| crystal | case | theory | remark | result |
|---|---|---|---|---|
| wurtzite GaN co-doped with Ca (16.7% of cation sites) and Sn (16.7% of cation sites) | cell relaxed to zero stress, single Ga₃₂Ca₈Sn₈N₄₈ SQS, all units switched together via the layered hexagonal phase | HSE06 on r2SCAN+rVV10 geometries | not checked against measurements | barrier height for polarization switching 330.8 meV per formula unit |
| wurtzite AlN co-doped with Mg (8.33% of cation sites) and Zr (8.33% of cation sites) | Al₄₀Mg₄Zr₄N₄₈ SQS (one configuration), (0001) film strained biaxially by 0%, homogeneous +P to -P or reverse switching through the layered hexagonal structure | DFT (LDA) | not checked against measurements | barrier height for polarization switching 291.4 meV per formula unit; ΔE between final and initial polarization states, E_final − E_initial, with dopants kept on their original sites 3.2 meV per formula unit; half the switched polarization along c 124.0 μC/cm² |
| Ba,Nb-codoped polar orthorhombic HfO₂ (Pca2₁) with 6.25% Ba and 12.5% Nb on the cation sites | stress-free, single Hf₂₆Nb₄Ba₂O₆₄ special quasirandom structure, collective polarization reversal through the Pbcm intermediate with oxygen crossing the cation planes | HSE06 on r2SCAN+rVV10 geometries | not checked against measurements | barrier height for polarization switching 110.3 meV per formula unit |
| polar orthorhombic (Pca21) ZrO2 with Sr on 6.25% of the cation sites and compensating vacancies on 3.12% of the O sites | (001) film at 0% biaxial strain, one quasi-random Zr30Sr2O62 cell, lowest unconstrained path found for polarization reversal in 32 formula units | r2SCAN+rVV10 | not checked against measurements | barrier height for polarization switching 23.8 meV per formula unit |